Q: What does ωB97M-V without VV10//ωB97X-D3(BJ) give for gaseous RuCpH (name: (cyclopentadienyl)hydridoruthenium)?
A: The permanent electric dipole moment is 2.23 D.

Q: What does r2SCAN+rVV10 give for the reaction HF(g) → HF(surface, split or whole) on hydroxylated rutile SnO2(110), with 4.7 terminal OH and 4.7 bridging OH per nm², after adsorbing 6.2 HF per nm² (1.29 nm² cell) (remark: not checked against measurements; sensitive to the slab's thickness)?
A: The coverage-averaged reaction energy, 0 → this coverage is -1.02 eV and the mean reaction energy between 4.7 nm⁻² and this coverage is -0.78 eV.

Q: What does hybrid DFT (HSE06) give for self-trapped holes (a peroxide at charge +2) in amorphous In-Ga oxide (In:Ga = 1:2) (on atoms within a few Å of an O site at the top of the valence band, originally bonded to In at 2.02 Å, In at 2.08 Å, In at 2.12 Å, Fermi level at the conduction band minimum, against the perfect film) (remark: a learned potential made the glass; not checked against measurements, and a related check on crystals missed; a single hole may be bound too weakly; one site in one model)?
A: The E$_{f}$ (q = +1) is 2.40 eV.

Q: What does RPBE give for a 4-atom Pt cluster on W(110) (lowest form found, unreacted with the surface) (remark: the same calculation in r2SCAN+rVV10 missed its lab check)?
A: The −E$_{form}$ per atom of the adsorbed cluster, relative to isolated adatoms (positive = stable) is 0.05 eV, the ΔE for detaching one adatom to infinite separation on the surface is 0.12 eV, the formation energy per atom with respect to bulk metal is -1.10 eV, the average energy per atom needed to remove all atoms of the cluster from the surface to vacuum as free atoms is 5.93 eV and the ΔE of fission into supported clusters of size 2 and 2 is 0.25 eV.

Task: estimate the DFT (r2SCAN) result for an O atom (bonded to 1 In and 2 Ga; 3.78 Å from the defect) at interstitial H (charge -1; as a hydroxyl; nearest metals In at 2.5 Å, In at 2.7 Å, Zn at 2.7 Å, In at 2.7 Å and In at 2.9 Å) in amorphous InGaZnO4 of low density (5.53 g/cm³) (remark: such values missed their lab check; a learned potential made the glass; metals trap two of the electrons, and in HSE06 such forms are almost never as stable as charge +1; includes a lasting rearrangement of the glass).
Answer: ¹⁷O quadrupolar coupling constant C_Q 5.44 MHz and EFG asymmetry parameter η 0.79

Task: estimate the r2SCAN + transition-state theory with r2SCAN vibrations result for HfAl in Cmcm (Hf excess of 0.2 at.%) (remark: this method missed its lab check on diffusion in compounds; a lower path may exist).
Answer: local Arrhenius slope −k$_{B}$ ∂ln D/∂(1/T) at 300 °C for net-transport, non-tracer D of whole formula units along b 5.43 eV, base-10 logarithm of the formula-unit diffusion coefficient for net, non-tracer transport along [010], in cm²/s, at 100 °C -72.5, base-10 logarithm of the formula-unit diffusion coefficient for net, non-tracer transport along [010], in cm²/s, at 300 °C -47.2, base-10 logarithm of the formula-unit diffusion coefficient for net, non-tracer transport along [010], in cm²/s, at 400 °C -40.1, frequency factor of the diffusion coefficient for net transport of entire formula units in the b direction (not tracer diffusion) 4 cm²/s and ΔV* of the net-transport diffusivity of whole formula units (not tracer), along b 0.37 atomic volumes

Task: estimate the optB88-vdW//rev-vdW-DF2 result for the elementary step C$_{2}$H$_{2}$* + * → CHC* + H* on C54-TiSi$_{2}$(111) with Si termination (remark: not checked against measurements).
Answer: energy of reaction with all species adsorbed separately 0.68 eV

Task: estimate the rev-vdW-DF2 result for Al(Me-amd)Cl2 adsorbed on Al/Ir-terminated IrAl(110) (Me-amd: N,N'-dimethylacetamidinate).
Answer: change in zero-point energy upon adsorption 0.06 eV, net charge of the adsorbed species by Bader analysis -0.12 e, ΔΦ$_{ads}$ at an area of 1.02 nm² per adsorbate -0.67 eV and highest harmonic wavenumber of the adsorbate 3066 cm⁻¹

Q: What does HSE06-D3(BJ)//r2SCAN+rVV10 give for the reaction Hf(OtBu)4 → Hf(OtBu)3* + OtBu* (with further changes of bonds; Hf(OtBu)4 = tetrakis(tert-butoxo)hafnium) on model native oxide of Cu: Cu$_{2}$O(100), bridging OH coverage 5.6 per nm² (cell footprint 1.43 nm²) (remark: r2SCAN+rVV10 missed its lab check on barriers; crowded by its periodic images; includes a rearrangement of the surface)?
A: The activation energy from the adsorbed state is 0.66 eV.

Task: estimate the optB88-vdW//rev-vdW-DF2 result for the CCHCHCHCHC adsorbate on Ru(10$\bar{1}$1) (remark: the same calculation in rev-vdW-DF2 missed its lab check).
Answer: ΔE$_{form}$ (ref. CH$_{4}$(g) and H$_{2}$(g)) 4.46 eV

Q: What does PBE0-D3(BJ)/SMD//B3LYP-D4 give for the aqueous cleavage of the Si-N bond of Si(NH2)2-NH in the ring Si(NH2)2NH(SiH2NH) (a cluster model of silicon nitride) by water (3 further explicit waters, in pure water, a second alternative to the lowest path found, associative path) (remark: this method missed its lab check; ωB97M-V's Si-N barriers are far below those from measured etch rates)?
A: The ΔG‡(25 °C, largest rise from reactants or any earlier minimum) is 62.0 kJ/mol.

Task: estimate the rev-vdW-DF2//r2SCAN+rVV10 result for Mo(CO)6 adsorbed on a full inhibitor layer of methanethiol (bound by MeSH → CH3S* + ½ H2; 7.8 per nm²), less one molecule per cell, on bare (110) face of molybdenum (cell footprint 1.54 nm²) (remark: not checked against measurements).
Answer: molecular adsorption energy, E(surface + molecule) − E(surface) − E(molecule) -0.33 eV